DFT results

At the PBE+U level, SrCaHf₂O₆ in Imm2 shows a Debye temperature from elastic wave velocities of 455.2 K.